CH3C(O)CHCCH2 adsorbed on Si-terminated IrSi(011) (axes b < a < c) precovered with 2.5 OH per nm², 1.57 nm² cell by rev-vdW-DF2 -> net Bader charge on the adsorbate -1.27 e, work function change on adsorption -0.39 eV, highest harmonic wavenumber of the adsorbate 3079 cm-1